DFT results

r2SCAN+U+rVV10 predicts that CsYCo2Br8 in C2/m has a formation enthalpy of -1.34 eV per atom.
DFT (r2SCAN) gives Cu$_{2}$HfSeS$_{2}$ in C2/m a formation enthalpy of -0.96 eV per atom.
r2SCAN+rVV10 gives C$_{16}$H$_{12}$CdN$_{2}$O$_{8}$ in P2/c a formation enthalpy of -0.43 eV per atom.
DFT (r2SCAN) predicts that ScRuIrSi2 in I-4m2 has a formation enthalpy of -0.99 eV per atom.
DFT (r2SCAN) gives ReGa5 in Cmce a formation enthalpy of -0.12 eV per atom.
r2SCAN+rVV10 predicts that HgN2F2 in C2/m has a formation enthalpy of -0.94 eV per atom.
r2SCAN+rVV10 predicts that sodium gold uranium telluride (Na2Au2UTe4) in C2/m, monoclinic has a formation enthalpy of -0.73 eV per atom.
DFT (r2SCAN) predicts that Mg$_{6}$AlSn in Amm2 has a formation enthalpy of -0.01 eV per atom.
DFT (r2SCAN) gives ZnAlON in Pca21 a formation enthalpy of -1.63 eV per atom.
DFT (r2SCAN) gives AuSn$_{2}$ in Pnnm a formation enthalpy of -0.10 eV per atom. Experimentally, AuSn2 (ε, Pbca) has a formation enthalpy of -42.43 kJ/mol (273 K).
DFT (r2SCAN) gives CaSeF6 in R-3 a formation enthalpy of -2.60 eV per atom.
DFT (r2SCAN) predicts that Ba$_{2}$CaMg$_{2}$ in P2$_{1}$/m has a formation enthalpy of -0.01 eV per atom.
DFT (r2SCAN) predicts that Ca$_{5}$(O$_{2}$)(PO$_{4}$)$_{3}$ in P6$_{3}$/m has a formation enthalpy of -2.95 eV per atom.
r2SCAN+rVV10 predicts that Rb2CuScCl6 in Fm-3m has a formation enthalpy of -2.09 eV per atom.
DFT (r2SCAN) predicts that La2IrPdC in P4/mmm has a formation enthalpy of -0.66 eV per atom.
DFT (r2SCAN) predicts that ScZr$_{3}$Al$_{8}$ in R3m has a formation enthalpy of -0.58 eV per atom.